First-principles data

trigonal Ga1 P1 Si1 Te1 (P3m1, no. 156) / r2SCAN+D3(BJ) / volume: 24.8 Å³ per atom
cubic Ba4 O3 Te1 (Pm3̄m, no. 221) / OFR2 / volume: 27.9 Å³ per atom
trigonal Cd6 S3 Se1 Te2 (P3m1, no. 156) / r2SCAN+rVV10 / volume: 28.6 Å³ per atom
monoclinic As1 Cl1 Hg3 I2 (Pm, no. 6) / SCAN+rVV10 / volume: 32.1 Å³ per atom
rhombohedral Be1 Cd2 S4 Zn1 (R3m, no. 160) / r²SCAN / volume: 21.0 Å³ per atom
Pt4AgTiCu4 (Pmmm), at 20 GPa / r²SCAN / volume: 12.9 Å³ per atom
orthorhombic Ag1 Bi1 Rb2 (Cmcm, no. 63) / PET-OMat-S (machine-learned potential) / volume: 41.7 Å³ per atom
Sc3S4 (I4/mmm), -0.8% biaxial strain in the (100) plane / BEEF-vdW / volume: 19.7 Å³ per atom